Calculated properties

electrode reaction [VCl<sub>5</sub>(H<sub>2</sub>O)](aq) + e⁻ → [VCl<sub>5</sub>(H<sub>2</sub>O)]⁻(aq) | PBE0-D3(BJ)/SMD//B3LYP-D4 with 12 explicit outer waters (remark: the method's mean absolute error on like measurements is 0.19 V; a species often fell apart among outer waters) | standard reduction potential vs SHE: 2.38 V